Computed values

orthorhombic intermetallic MgZr3 in Pmmn, neutral Mg(Zr) defect (site 2 of 2), 32-atom host supercell, Mg-rich regime; r2SCAN-L (remark: doubtful: it includes the strain energy of another functional's geometry); formation energy 0.39 eV
triclinic nickel tin arsenide Ni8SnAs2 in P-1, (001) face, 18.0 Å thin film; HSE06; calculated energy band gap 0.00 eV
orthorhombic intermetallic Mg2Ag3In in Cmmm, neutral C(i) defect, 36 atoms/cell; r2SCAN; near-Fermi-level density of states (DOS, window half-width ≈ 0.4 eV) 0.258 states/eV per atom
CuAlGe in F-43m, (110) surface, 6.1 Å film; HSE06; calculated energy band gap 0.00 eV
tetragonal lanthanum zinc oxide La4Zn2O in I4/mmm; HSE06; near-Fermi-level density of states (DOS, window half-width ≈ 0.2 eV) 0.288 states/eV per atom
orthorhombic cesium silver iodide Cs4AgI3 in Cmmm, Se(I) defect (site 2 of 2), on 1 of 12 sublattice sites; r2SCAN; energy of substitution 2.39 eV
monoclinic intermetallic TaNi4Ga in C2/m, (010) face, 11.7 Å thin film; r2SCAN+rVV10 (remark: doubtful: it includes the strain energy of another functional's geometry); surface formation energy 2.89 J/m²
trigonal barium zirconium iron oxide Ba3ZrFe2O9 in P-3m1, Ca(Ba) defect (site 2 of 2), on 1 of 9 sublattice sites; r2SCAN; total magnetic moment per cell 24 μ_B
BaSrTe2 in R3m; PET-MAD-S 1.6 (machine-learned potential); mean atomic volume 40.6 Å³ per atom
trigonal MoSTe in P3m1, neutral H(i) defect, 36-atom supercell, referenced to the pure elements; BEEF-vdW (remark: doubtful: it includes the strain energy of another functional's geometry); formation energy 1.16 eV
Rh5NiAl4 in P4/mmm, neutral Al vacancy (8-fold site), 40-atom cell; PBEsol (remark: doubtful); total magnetic moment per cell 6.327 μ_B
trigonal intermetallic Fe3Co2Pt in P-3m1, (10-10) face, 14.0 Å thin film; PBEsol; near-Fermi-level density of states (DOS, window half-width ≈ 0.2 eV) 0.815 states/eV per atom; spin polarization near the Fermi level -57.69 %
Cd4SeS3 in P-43m; PBEsol+D3; mean atomic volume 25.1 Å³ per atom
trigonal titanium tungsten nitride TiWN2 in P3m1, (11-20) face, 6.1 Å thin film; PET-MAD-S 1.6 (machine-learned potential); surface formation energy 1.48 J/m²
Mn2CrCo6Ge3 in C2/m; PBEsol; E_form -0.17 eV/atom
orthorhombic B5P2AsSb2 in Imm2, (010) face, 3.4 Å thin film; HISS; conduction band minimum below the vacuum level 3.82 eV
orthorhombic intermetallic RhCuAl2 in Cmme; HSE06; near-Fermi-level density of states (DOS, window half-width ≈ 0.4 eV) 0.074 states/eV per atom
orthorhombic ordered Cd0.2Hg0.4Zn0.4Se in Imm2, (100) face, 8.3 Å thin film; vdW-DF2; conduction band minimum below the vacuum level 4.44 eV
MAX-phase Zr2InN, W(Zr) defect, on 1 of 16 sublattice sites; HSE06; energy of substitution 3.20 eV
trigonal zirconium nitride Zr6N in P-31m; PET-OMat-S (machine-learned potential); E_form -0.54 eV/atom
cubic intermetallic Mn2CoIn in F-43m, Ni(Co) defect, on 1 of 8 sublattice sites; N12 (remark: doubtful: it includes the strain energy of another functional's geometry); energy of substitution -0.24 eV
tetragonal intermetallic VMoPd4 in P4/mmm; PBEsol; mean atomic volume 14.3 Å³ per atom
LiSrHTa2O7 in Ama2, Ru substituting for Ta (6-fold site), 12.5% Ru; HISS; calculated widest gap in the density of states around EF 2.989 eV; calculated energy separation between the highest filled and lowest empty states 2.989 eV; total magnetic moment per cell 3 μ_B
rhombohedral intermetallic Sc4Pd2AgIn in R-3m, neutral Sc(In) defect, 32-atom supercell, referenced to the pure elements; HSE06 (remark: doubtful: it includes the strain energy of another functional's geometry); formation energy 1.71 eV
orthorhombic B8N3P4As in Pmm2; HSE06 (remark: doubtful: it includes the strain energy of another functional's geometry); E_form -0.27 eV/atom
cubic intermetallic Cu4ZnSn in F-43m, As(Sn) defect, on 1 of 4 sublattice sites; r2SCAN (remark: doubtful); energy of substitution 0.59 eV
monoclinic FeB2O4 in C2/c, neutral B(Fe) defect, 28-atom supercell, referenced to the pure elements; optPBE-vdW (remark: not the ground state; doubtful: it includes the strain energy of another functional's geometry); formation energy 2.63 eV
V2Ir3Al in P4/mmm, Zn substituting for Al, 1 in 4; rVV10; near-Fermi-level density of states (DOS, window half-width ≈ 0.4 eV) 0.804 states/eV per atom
orthorhombic SeS in P2_12_12_1, Sb(S) defect (site 2 of 2), on 1 of 16 sublattice sites; rVV10; calculated widest gap in the density of states around EF 0.722 eV; calculated energy separation between the highest filled and lowest empty states 0.000 eV
MoMnAs in F-43m, (110) surface, 9.9 Å film; PBEsol+DMFT; highest long-lived on-site d-electron moment in the paramagnetic (PM) phase 2.786 μ_B; largest instantaneous d-shell magnetic moment 3.227 μ_B
intermetallic NiAu, (001) thin film, film thickness ~14 Å; PBEsol+SOC; near-Fermi-level density of states (DOS, window half-width ≈ 0.2 eV) 1.089 states/eV per atom; largest atomic spin magnetic moment 0.504 μ_B; magnitude of the largest atomic orbital magnetic moment 0.059 μ_B
monoclinic iron chromium sulfide FeCr2S4 in C2/m, (001) face, 10.2 Å thin film; HSE06; near-Fermi-level density of states (DOS, window half-width ≈ 0.2 eV) 0.141 states/eV per atom; spin polarization near the Fermi level -37.20 %; largest atomic spin magnetic moment 3.351 μ_B